Computed values

Mg2ScWS3O3 [P1] by WC (remark: doubtful: it includes the strain energy of another functional's geometry) => alloy formation enthalpy from the R3 parent compounds Mg2ScWO6 and Mg2ScWS6 83.15 meV/atom